Q: What does SevenNet-l3i5+D3(BJ) (machine-learned potential) give for ordered In0.5Ga0.5As in P3m1, no. 156?
A: The modulus of rigidity (Hill average) is 24.42 GPa, the Hill-averaged Young's modulus is 63.71 GPa, the C11 is 87.78 GPa, the C12 is 37.91 GPa, the C13 is 35.30 GPa and the C33 is 96.34 GPa.

Task: estimate the PBE+D3(BJ) result for δ-gallium(II) selenide in P6_3mc, no. 186.
Answer: modulus of rigidity (Hill average) 19.08 GPa, Hill-averaged Young's modulus 47.47 GPa, C11 92.70 GPa, C12 24.28 GPa and C13 10.32 GPa

Task: estimate the SevenNet-0 (machine-learned potential) result for Cd1 Pb1 S1 Se1 in R3m, no. 160.
Answer: modulus of rigidity (Hill average) 16.81 GPa, Hill-averaged Young's modulus 45.94 GPa, C11 75.37 GPa, C12 50.79 GPa, C13 43.79 GPa and C33 88.99 GPa

Q: What does GGA-PBEsol give for Nb1 Rb1 Se3 in Amm2, no. 38 (remark: doubtful)?
A: The modulus of rigidity (Hill average) is 12.28 GPa, the Hill-averaged Young's modulus is 32.91 GPa, the VRH Poisson's ratio is 0.340, the longitudinal sound speed in the polycrystalline material is 3.157 km s⁻¹, the shear sound speed (polycrystalline) is 1.555 km s⁻¹ and the Debye temperature derived from elastic moduli is 172.9 K.